Simulation summary

Task: estimate the the study of doping limits (r2SCAN, against HSE06's band edges) result for monoclinic Ba3NF3 [P2_1/m].
Answer: n-type Fermi-level limit below E_C 0.58 eV, p-type pinning energy relative to the VBM 1.09 eV and larger of the n-type and p-type doping limits 1.09 eV

Q: What does the study of doping limits (r2SCAN, against HSE06's band edges) give for tetragonal scheelite BiVO4 [I41/a]?
A: The n-type Fermi-level limit below E_C is 0.26 eV and the p-type pinning energy relative to the VBM is 1.21 eV.